compound, system, functional, remark, result
wurtzite gallium nitride, "Al-on-Ga substitution paired with a F-on-N substitution, charge +1, spin 1/2, about Cs symmetry, nucleus: Al with 1 F at 1.81 Å and 3 N at 1.85 to 1.86 Å, part of the defect, 3.56 Å from the atom with the most spin", DD-PBE0 on HSE06 geometries, this charge is never the stable one; the isotropic part lacks core polarization, a_iso(²⁷Al) 1.79 MHz; b(²⁷Al) = (A_∥ − A_iso)/2 1.49 MHz
amorphous In-Ga-Zn oxide (In:Ga:Zn = 3:1:1), "In atom (with a share of the trapped electrons; neighbours O at 2.11, 2.16, 2.16 and 2.20 Å; nearest metal Zn at 2.58 Å; 2.67 Å from the defect) at interstitial H (charge -1; as a hydroxyl; nearest metals Ga at 2.5 Å, In at 2.6 Å, In at 2.7 Å, Zn at 2.8 Å and In at 2.8 Å)", r2SCAN, "such values missed their lab check, which had only other elements; a learned potential made the glass; it may ionize in a larger cell; metals trap two of the electrons, and in HSE06 such forms are almost never as stable as charge +1; the sign means little, as η is near 1", ¹¹⁵In C_Q 159 MHz; quadrupole asymmetry parameter η 0.90
hydrogen interstitial (H_i) in amorphous In-Ti oxide with In:Ti = 5:1, averaged over O sites with 2 In + 1 Ti neighbours, r2SCAN, a learned potential made the glass; not checked against measurements, "relative energy with respect to the average oxygen site, charge +1 -0.08 eV"
restructured bare (0001) surface of β-Si3N4 following adsorption of 4.7 molecules of HF per square nanometer, surface unit cell of 1.50 nm², r2SCAN+rVV10, "a rebuilt layer, which a real surface needn't reach; from a provisional projection", "ICOHP_avg,before of retained N–Si back bonds for surface N that ends up bonded to 1 added H -8.09 eV; mean ICOHP of the intact N–Si back bonds after modification, for surface N bonded to 1 added H -8.63 eV"